{"formula": "LiTaN₂", "sg": "I4̄2d", "xc": "PET-MAD-S 1.6 (machine-learned potential)", "c44 [GPa]": 56.23, "Voigt-Reuss-Hill Poisson ratio ν_VRH": 0.276, "polycrystalline P-wave velocity [km s⁻¹]": 4.519, "vt (polycrystal) [km s⁻¹]": 2.514, "Debye temperature from elastic constants [K]": 353.2}
{"formula": "Ag₂CuAl₄", "sg": "P4/mmm", "xc": "PET-MAD-S 1.6 (machine-learned potential)", "c44 [GPa]": 48.82, "Voigt-Reuss-Hill Poisson ratio ν_VRH": 0.366, "polycrystalline P-wave velocity [km s⁻¹]": 4.947, "vt (polycrystal) [km s⁻¹]": 2.272, "Debye temperature from elastic constants [K]": 300.6}
{"formula": "HfTiWSn", "sg": "P4mm", "xc": "PET-OMat-S (machine-learned potential)", "c44 [GPa]": 67.59, "Voigt-Reuss-Hill Poisson ratio ν_VRH": 0.330, "polycrystalline P-wave velocity [km s⁻¹]": 4.196, "vt (polycrystal) [km s⁻¹]": 2.115, "Debye temperature from elastic constants [K]": 265.7}
{"formula": "BaAgP", "sg": "P6̄m2", "xc": "PET-OMAD-S (machine-learned potential)", "c44 [GPa]": 21.32, "Voigt-Reuss-Hill Poisson ratio ν_VRH": 0.275, "polycrystalline P-wave velocity [km s⁻¹]": 3.845, "vt (polycrystal) [km s⁻¹]": 2.143, "Debye temperature from elastic constants [K]": 242.0}
{"formula": "IrPtCuAl", "sg": "F4̄3m", "xc": "PBEsol", "c44 [GPa]": 132.1, "orientationally averaged unscreened plasma frequency [eV]": 5.599, "bulk resistivity × MFP, directional mean [10⁻¹⁶ Ω m²]": 11.45, "Voigt-Reuss-Hill Poisson ratio ν_VRH": 0.344, "polycrystalline P-wave velocity [km s⁻¹]": 4.824, "vt (polycrystal) [km s⁻¹]": 2.355}
{"formula": "HfNi3", "sg": "Pm-3m", "xc": "PBEsol", "c44 [GPa]": 101.4, "Voigt-Reuss-Hill Poisson ratio ν_VRH": 0.311, "polycrystalline P-wave velocity [km s⁻¹]": 5.179, "vt (polycrystal) [km s⁻¹]": 2.711, "Debye temperature from elastic constants [K]": 389.4}
{"formula": "Ag9Au", "sg": "P4/mmm", "xc": "PET-OMat-S (machine-learned potential)", "c44 [GPa]": 33.87, "Voigt-Reuss-Hill Poisson ratio ν_VRH": 0.390, "polycrystalline P-wave velocity [km s⁻¹]": 3.327, "vt (polycrystal) [km s⁻¹]": 1.411, "Debye temperature from elastic constants [K]": 181.7}
{"formula": "CaLaAgCu", "sg": "F4̄3m", "xc": "PBEsol", "c44 [GPa]": 25.75, "Voigt-Reuss-Hill Poisson ratio ν_VRH": 0.314, "polycrystalline P-wave velocity [km s⁻¹]": 3.705, "vt (polycrystal) [km s⁻¹]": 1.931, "Debye temperature from elastic constants [K]": 223.6}